DFT results

## monoclinic La2Sn5 (No. 10), neutral Sn vacancy (V_Sn) (site 2 of 6), 28-atom supercell
HISS results
mean density of states in a window of roughly ±0.4 eV centred on E_F: 0.426 states/eV per atom

## hexagonal Y3Ni2Ag3 (No. 189)
WC results
mean density of states in a window of roughly ±0.4 eV centred on E_F: 0.642 states/eV per atom

## tetragonal Sc2Sn3Bi (No. 141), neutral Bi antisite on the Sc site (Bi_Sc), 24-atom supercell
DFT-HSE06 results
mean density of states in a window of roughly ±0.4 eV centred on E_F: 0.410 states/eV per atom

## Ag6ZrSnSe8 (Amm2)
MS1 results
mean density of states in a window of roughly ±0.4 eV centred on E_F: 0.592 states/eV per atom

## CuAu-type NbIr
AM05 results
mean density of states in a window of roughly ±0.4 eV centred on E_F: 0.853 states/eV per atom

## Fe4Co2Pt5Ni5 (Amm2)
DFT-PBEsol results
mean density of states in a window of roughly ±0.4 eV centred on E_F: 0.867 states/eV per atom
spin polarization near the Fermi level: -48.00 %
largest atomic spin magnetic moment: 2.986 μ_B

## tetragonal Y3Zn (No. 123), neutral Y vacancy (V_Y) (4-fold site), 32-atom supercell
DFT-HSE06 results
mean density of states in a window of roughly ±0.4 eV centred on E_F: 1.027 states/eV per atom

## Pt4S2Se3Te3 (Pm)
HISS results
mean density of states in a window of roughly ±0.4 eV centred on E_F: 0.166 states/eV per atom

## monoclinic Mo3Re2S10 (No. 8)
rVV10 results
remark: doubtful: the average over energy may be far from the value at the Fermi level itself, and can even change the other way
mean density of states in a window of roughly ±0.4 eV centred on E_F: 0.433 states/eV per atom

## tetragonal Au2AgSn (No. 123)
r2SCAN+rVV10 results
mean density of states in a window of roughly ±0.4 eV centred on E_F: 0.288 states/eV per atom

## monoclinic In7As3Sb4 (No. 12), Si on the In site (Si_In) (next to 1 As and 5 Sb), 1/21 substitution
HISS results
remark: doubtful: the cells may differ in a second way, such as a distortion that only some of them made, so their differences needn't come from the stated change
mean density of states in a window of roughly ±0.4 eV centred on E_F: 0.339 states/eV per atom

## rhombohedral Sc2Ge2Te5 (No. 160), Sb on the Te site (Sb_Te) (site 4 of 5), 1/20 substitution
r2SCAN-L results
mean density of states in a window of roughly ±0.4 eV centred on E_F: 0.204 states/eV per atom

## Nb2Mn3Pt (R-3m)
DFT-PBEsol results
mean density of states in a window of roughly ±0.4 eV centred on E_F: 1.112 states/eV per atom

## monoclinic Zr6NbRh5 (No. 12), Sc on the Zr site (Sc_Zr) (next to 2 Nb and 6 Rh), 1/12 substitution
optB88-vdW results
mean density of states in a window of roughly ±0.4 eV centred on E_F: 0.758 states/eV per atom

## Ti5Mo3C2N2 (C2)
DFT-HSE06 results
mean density of states in a window of roughly ±0.4 eV centred on E_F: 0.398 states/eV per atom

## tetragonal La2RuZn4 (No. 129)
DFT-PBEsol results
mean density of states in a window of roughly ±0.4 eV centred on E_F: 0.426 states/eV per atom

## Zr2GaC (R-3m), Cd substituting for Ga, 14.3% Cd
DFT-PBEsol results
mean density of states in a window of roughly ±0.4 eV centred on E_F: 0.417 states/eV per atom

## tetragonal Fe6CoPt (No. 139), Ag on the Pt site (Ag_Pt), 1/4 substitution
DFT-r2SCAN results
mean density of states in a window of roughly ±0.4 eV centred on E_F: 0.466 states/eV per atom
spin polarization near the Fermi level: -44.42 %
M_tot per cell: 75.29 μ_B
largest atomic spin magnetic moment: 2.922 μ_B

## monoclinic Ru2Co3Ni2 (No. 8), neutral Ni vacancy (V_Ni) (next to 6 Co, 2 Ni and 4 Ru), 28-atom supercell
DFT-PBEsol results
mean density of states in a window of roughly ±0.4 eV centred on E_F: 1.482 states/eV per atom
spin polarization near the Fermi level: -14.62 %
M_tot per cell: 14.92 μ_B
largest atomic spin magnetic moment: 1.376 μ_B

## HfNb3WC5 (R3m), Ti substituting for Hf, 1 in 4
DFT-HSE06 results
remark: doubtful: the cells may differ in a second way, such as a distortion that only some of them made, so their differences needn't come from the stated change
mean density of states in a window of roughly ±0.4 eV centred on E_F: 0.264 states/eV per atom

## tetragonal MgLa2CBi (No. 123), neutral Mg vacancy (V_Mg), 40-atom supercell
AM05 results
remark: doubtful
mean density of states in a window of roughly ±0.4 eV centred on E_F: 0.417 states/eV per atom

## tetragonal MnGa4Al (No. 140), neutral Al antisite on the Mn site (Al_Mn), 24-atom supercell
DFT-HSE06 results
mean density of states in a window of roughly ±0.4 eV centred on E_F: 0.292 states/eV per atom
spin polarization near the Fermi level: -30.99 %
M_tot per cell: 7.176 μ_B
largest atomic spin magnetic moment: 3.093 μ_B

## monoclinic Ti3Mo4RuN8 (No. 8), neutral Ti vacancy (V_Ti) (site 2 of 3), 32-atom supercell
DFT-PBEsol results
mean density of states in a window of roughly ±0.4 eV centred on E_F: 0.351 states/eV per atom

## monoclinic Cu2AlS3 (No. 9), Ga on the Al site (Ga_Al), 1/6 substitution
DFT-PBEsol results
mean density of states in a window of roughly ±0.4 eV centred on E_F: 0.483 states/eV per atom

## Hf8C3N3 (P-1)
DFT-PBEsol results
mean density of states in a window of roughly ±0.4 eV centred on E_F: 0.440 states/eV per atom

## HfTa3C2 (P63/mmc), neutral Ta interstitial, 48-atom cell
DFT-HSE06 results
mean density of states in a window of roughly ±0.4 eV centred on E_F: 0.396 states/eV per atom

## hexagonal Zr3Nb2MoN6 (No. 187)
rev-vdW-DF2 results
mean density of states in a window of roughly ±0.4 eV centred on E_F: 0.445 states/eV per atom

## cubic zirconium mononitride, Ce on the Zr site (Ce_Zr), 1/16 substitution
BEEF-vdW results
mean density of states in a window of roughly ±0.4 eV centred on E_F: 0.393 states/eV per atom

## tetragonal CoNi3Cu2Al6 (No. 99), Au on the Ni site (Au_Ni) (site 2 of 3), doped with 16.7% gold
BLYP results
mean density of states in a window of roughly ±0.4 eV centred on E_F: 0.339 states/eV per atom
spin polarization near the Fermi level: 2.81 %
M_tot per cell: 0.663 μ_B
largest atomic spin magnetic moment: 0.356 μ_B

## orthorhombic Sc4AgAl3 (No. 47), neutral Sc antisite on the Al site (Sc_Al) (site 1 of 2), 32-atom supercell
DFT-PBEsol results
mean density of states in a window of roughly ±0.4 eV centred on E_F: 0.822 states/eV per atom

## AlB2-type chromium diboride (No. 191), Sb on the Cr site (Sb_Cr), 1/8 substitution
DFT-r2SCAN results
mean density of states in a window of roughly ±0.4 eV centred on E_F: 0.337 states/eV per atom
spin polarization near the Fermi level: 48.67 %
M_tot per cell: 15.78 μ_B
largest atomic spin magnetic moment: 2.570 μ_B

## Zr6NiSi5 (P-1), far pair
DFT-r2SCAN results
mean density of states in a window of roughly ±0.4 eV centred on E_F: 0.509 states/eV per atom